Computed values

Crystal; Symmetry; System; Functional; Remark; Result
Ta2AlScO8; Cmmm; -; SOGGA; -; electron band mass 1.01 m_0
SnTiS3Se; P3m1; V_Ti (q = 0) (next to 3 S and 3 Se), 36-atom supercell, referenced to the pure elements; DFT (LDA); doubtful: it includes the strain energy of another functional's geometry; defect formation enthalpy ΔHf 5.21 eV
L12 Pd3V; -; Bi_Pd, on 1 of 24 sublattice sites; MACE-MPA-0 (machine-learned potential); -; substitution energy 1.06 eV
AlCrGa2O6; R3; -; DFT (PBEsol); -; atomic volume 9.4 Å³ per atom
BiSb3S3Te3; Pm; two-dimensional crystal, 2L; mTASK; doubtful; CBM depth below vacuum 3.72 eV
CrWTa4; P4/mmm; (110) face, 9.0 Å thick film; DFT (r2SCAN); -; workfunction 4.76 eV
Ti2ZrGeO8; Cmm2; -; DFT (r2SCAN); -; atomic volume 10.7 Å³ per atom
Pt8Co; I4/mmm; -; DFT (PBEsol); -; atomic volume 14.6 Å³ per atom